When tellurium-site bromine (Br$_{Te}$) (site 3 of 6) in CdSTe$_{3}$Zn$_{3}$ (Pm, No. 6) (1 in every 12 substituted) is calculated with HSE06 hybrid DFT (remark: doubtful: it includes the strain energy of another functional's geometry), the energy of substitution is 0.9 eV.
When P substituting for Te (site 1 of 2) in Cd5Se3Te2 (Cm) (1 in 6) is calculated with r2SCAN+D4, the energy of substitution is 1.5 eV.
When potassium-site magnesium (Mg$_{K}$) in cubic perovskite potassium tantalum oxide (1 in every 8 substituted) is calculated with r2SCAN meta-GGA (remark: doubtful: the cell's symmetry or starting geometry may have kept it from a lower structure), the energy of substitution is 1.7 eV.
We ran r2SCAN-L on carbon-site boron (B$_{C}$) (site 1 of 8) in C$_{8}$NbSi$_{4}$Zr$_{3}$ (Pm, No. 6) (1 in every 16 substituted) (remark: doubtful: it includes the strain energy of another functional's geometry) and found that its energy of substitution is 0.8 eV.
We ran HSE06 hybrid DFT on Si substituting for Ti in ilmenite NiTiO3 (R-3) (1 in 8) (remark: not the ground state; doubtful: it includes the strain energy of another functional's geometry) and found that its energy of substitution is 1.9 eV.
We ran r2SCAN meta-GGA on cobalt-site cadmium (Cd$_{Co}$) (site 1 of 2) in Co$_{3}$O$_{6}$Y (C2/m, No. 12) (1 in every 9 substituted) (remark: doubtful) and found that its energy of substitution is 3.1 eV.
When aluminum-site silicon (Si$_{Al}$) (site 1 of 2) in Al$_{3}$In$_{2}$N$_{8}$Sc$_{3}$ (P2/m, No. 10) (1 in every 6 substituted) is calculated with HSE06 hybrid DFT (remark: doubtful: it includes the strain energy of another functional's geometry), the energy of substitution is 2.9 eV.
We ran r2SCAN meta-GGA on nickel-site gold (Au$_{Ni}$) in Al$_{4}$CoIr$_{2}$Ni (P4/mmm, No. 123) (1 in every 4 substituted) and found that its energy of substitution is 1.0 eV.
We ran BEEF-vdW on Au substituting for Pd (next to 8 Pd and 4 Ti) in ScTiPd6 (P4/mmm) (1 in 24) (remark: doubtful: it includes the strain energy of another functional's geometry) and found that its energy of substitution is 0.0 eV.
When nitrogen-site phosphorus (P$_{N}$) (4-fold site) in Ba$_{5}$F$_{2}$N$_{4}$Ta (Cm, No. 8) (1 in every 12 substituted) is calculated with r2SCAN+rVV10+SOC (remark: doubtful: it includes the strain energy of another functional's geometry), the energy of substitution is 0.4 eV.
We ran DFT-LDA on antimony-site tin (Sn$_{Sb}$) (6-fold site) in super-Cmcm indium monoantimonide (1 in every 12 substituted) (remark: doubtful: it includes the strain energy of another functional's geometry) and found that its energy of substitution is 0.3 eV.
When antimony-site arsenic (As$_{Sb}$) (next to 3 Al and 1 Ga) in Al$_{3}$GaSb$_{4}$ (Pmm2, No. 25) (1 in every 16 substituted) is calculated with r2SCAN meta-GGA, the energy of substitution is -0.5 eV.